## In4CuMg (space group I4/mcm), cadmium-for-magnesium substitution, 1 in every 4 substituted
DFT-r2SCAN results
density of states within about 0.4 eV of the Fermi level: 0.285 states/eV per atom

## Nb4Ti3Ta2 (space group Fmmm)
DFT-HSE06 results
density of states within about 0.4 eV of the Fermi level: 1.245 states/eV per atom

## MoPtNi2 (space group Pnma), neutral Mo-on-Ni antisite (site 2 of 2), 32-atom cell
DFT-HSE06 results
density of states within about 0.4 eV of the Fermi level: 0.493 states/eV per atom

## Bi6LaCa (space group P4/mmm)
optPBE-vdW results
remark: doubtful
density of states within about 0.4 eV of the Fermi level: 0.615 states/eV per atom

## CuNiTi4 (space group P4/mmm), cobalt-for-nickel substitution, 1 in every 4 substituted
r2SCAN+rVV10 results
density of states within about 0.4 eV of the Fermi level: 0.707 states/eV per atom

## Ru2W2NbTa3 (space group Pmm2), neutral antisite niobium on the tungsten sublattice, supercell size: 32 atoms
HSEsol results
density of states within about 0.4 eV of the Fermi level: 0.345 states/eV per atom

## Ta2Ti2C3 (space group P-1)
r2SCAN-L results
density of states within about 0.4 eV of the Fermi level: 0.353 states/eV per atom

## SnFe3 (space group P63/mmc), vanadium-for-tin substitution, 1 in every 6 substituted
DFT-PBEsol results
remark: doubtful
density of states within about 0.4 eV of the Fermi level: 0.927 states/eV per atom
spin polarisation near the Fermi level: -29.98 %
net spin moment of the cell: 34.84 μB
largest spin moment on one atom: 2.128 μB

## Y2PtSi3 (space group P6/mmm), Zr substituting for Y (next to 12 Si), 1 in 8
BEEF-vdW results
density of states within about 0.4 eV of the Fermi level: 0.336 states/eV per atom

## CrTi4Zr2N7 (space group I4/mmm)
optB88-vdW results
remark: not the ground state
density of states within about 0.4 eV of the Fermi level: 0.421 states/eV per atom
spin polarisation near the Fermi level: -2.53 %
largest spin moment on one atom: 2.252 μB

## Ni2RhFe (space group P4/mmm)
DFT-PBEsol results
density of states within about 0.4 eV of the Fermi level: 1.007 states/eV per atom
spin polarisation near the Fermi level: -14.05 %
largest spin moment on one atom: 2.905 μB

## W3Ti5Si8 (space group Pmm2), neutral Ti vacancy (site 3 of 3), 32-atom cell
BEEF-vdW results
density of states within about 0.4 eV of the Fermi level: 0.580 states/eV per atom

## ordered Mg0.5Zn0.5La2 (space group P4/mmm)
r2SCAN+D3(BJ)+SOC results
density of states within about 0.4 eV of the Fermi level: 1.126 states/eV per atom

## Pd5ScS (space group P4/mmm)
rev-vdW-DF2 results
density of states within about 0.4 eV of the Fermi level: 0.428 states/eV per atom

## In3La9N2 (space group P-3m1), oxygen-for-nitrogen substitution, 1 in every 4 substituted
DFT (LDA) results
density of states within about 0.4 eV of the Fermi level: 0.860 states/eV per atom

## Bi4AgPd3Sr2 (space group P-4m2), neutral palladium vacancy defect (5-fold site), supercell size: 30 atoms
DFT-HSE06 results
density of states within about 0.4 eV of the Fermi level: 0.402 states/eV per atom

## 1T-NbS2 (space group P-3m1), Se substituting for S, 12.5% Se
GFN1-xTB (tight binding) results
remark: doubtful: it relaxed to a cell whose proportions differ from the given one's by over 8%
density of states within about 0.4 eV of the Fermi level: 0.994 states/eV per atom

## Rh4YLaSi4 (space group Cmmm)
DFT-r2SCAN results
density of states within about 0.4 eV of the Fermi level: 0.447 states/eV per atom

## NiAg7Au4In4 (space group P-43m)
DFT-PBEsol results
density of states within about 0.4 eV of the Fermi level: 0.330 states/eV per atom

## Pd9ZrY2 (space group P4/mmm), neutral palladium vacancy defect (site 2 of 4), supercell size: 24 atoms
DFT-HSE06 results
density of states within about 0.4 eV of the Fermi level: 0.208 states/eV per atom

## A15 triniobium aluminide, antimony-for-aluminum substitution, 1 in every 8 substituted
DFT-PBEsol results
density of states within about 0.4 eV of the Fermi level: 1.221 states/eV per atom

## Au2SnBi (space group P-6m2), Pb substituting for Bi, 1 in 8
DFT-PBEsol results
density of states within about 0.4 eV of the Fermi level: 0.406 states/eV per atom

## Al6Ba5 (space group P-6m2), lanthanum-for-barium substitution (16-fold site), 1 in every 15 substituted
TASK results
density of states within about 0.4 eV of the Fermi level: 0.566 states/eV per atom

## modified-fluorite ruthenium(IV) oxide, bismuth-for-ruthenium substitution, 1 in every 8 substituted
MS2 results
density of states within about 0.4 eV of the Fermi level: 0.536 states/eV per atom